gaseous Cu(P(CH2)(CH3)2)Cp by ωB97M-V//ωB97X-D3(BJ) => GS spin multiplicity 2
gaseous PtF5I by ωB97M-V//ωB97X-D3(BJ) => GS spin multiplicity 3
gaseous CoCp(NCMe)⁺, rearranged, cation of: (acetonitrile)(cyclopentadienyl)cobalt by ωB97M-V//ωB97X-D3(BJ) => GS spin multiplicity 4
gaseous Co(OOH)(CO)3 by ωB97M-V//ωB97X-D3(BJ) => GS spin multiplicity 3